Within HSE06@PBE, PbAlS2F (space group P4/mmm) (applied [001]–[100] shear of +6.75%) is found to have a calculated direct gap Eg,dir of 1.158 eV.

Within WC, Na2S (space group P6_3/mmc) (at a pressure of 4 GPa) is found to have an average electron effective mass of 0.24 m0.